MgZn6Se6Te (R3m) / DFT-PBEsol (remark: without LO-TO splitting) / highest optical phonon frequency at Γ 342 cm^-1
rhombohedral HfZrCSe (R3m, rhombohedral) / SevenNet-0 (machine-learned potential) (remark: without LO-TO splitting) / highest optical phonon frequency at Γ 442 cm^-1
trigonal BaTa2O6 (barium metatantalate) (P-31m, trigonal) / PET-OMat-S (machine-learned potential) (remark: without LO-TO splitting) / highest optical phonon frequency at Γ 744 cm^-1
hexagonal Y2AuZnSi2 (P-6m2, hexagonal) / DFT-HSE06 (remark: without LO-TO splitting) / highest optical phonon frequency at Γ 337 cm^-1